First-principles data

harmonic transition-state theory on optB88-vdW//rev-vdW-DF2 run on reaction Ru(dmbd)(CO)3* → Ru(dmbd)(CO)2* + CO* on Ru(0001) precovered with 0.6 dmbd per nm², 1.59 nm² cell, dmbd: 2,3-dimethylbutadiene (remark: the same calculation in rev-vdW-DF2 missed its lab check on clean surfaces' barriers; may be too fast, as any rise to the separated fragments isn't counted) finished: common logarithm of the reaction probability per surface collision from the gas phase at 300 °C, layer blocking not included = 0.0
harmonic transition-state theory on RPBE//rev-vdW-DF2 run on the reaction Mo(PhEt)2* → Mo(PhEt)* + PhEt* on Mo(110) precovered with 9.1 H per nm², 1.75 nm² cell, PhEt: ethylbenzene (remark: the path may rise further; any barrier to entering the layer is left out; only an estimate, as no saddle converged; may be too fast, as any rise to the separated fragments isn't counted) finished: common logarithm of the reaction probability per surface collision from the gas phase at 300 °C, layer blocking not included = -21.0